{"compound": "YAl2Si2", "space_group": "P-3m1", "method": "r2SCAN", "one-dimensional r.m.s. amplitude of vibration of yttrium atoms at 298 K [Å]": 0.080, "one-dimensional r.m.s. amplitude of vibration of aluminum atoms at 298 K [Å]": 0.089, "one-dimensional r.m.s. amplitude of vibration of silicon atoms at 298 K [Å]": 0.081}
{"compound": "Ca2Ga2O5", "space_group": "Ima2", "method": "r2SCAN", "remark": "signs depend on the cell's orientation", "piezoelectric stress coefficient e15 [C m⁻²]": -0.34, "piezoelectric stress coefficient e24 [C m⁻²]": -0.02, "piezoelectric stress coefficient e31 [C m⁻²]": -0.68, "piezoelectric stress coefficient e32 [C m⁻²]": -0.32, "piezoelectric stress coefficient e33 [C m⁻²]": 0.91}